Computed values

The (11-20) surface plane of rhombohedral CdPbSTe (R3m, no. 160) (slab thickness = 8.4 Å) was studied in r2SCAN, where its ionization potential equals 5.09 eV.
The (001) surface plane of tetragonal Li4NH (I41/a, no. 88) (slab thickness = 9.8 Å) was studied in LDA, where its ionization potential equals 2.63 eV.
Within PBE, the (010) surface of Cd2SnO4 (Pbam) (10.1 Å film) is found to have an ionization potential of 5.90 eV.
Within LDA, a two-dimensional crystal of 2H-CdI2 (2 monolayers) is found to have an ionization potential of 6.33 eV.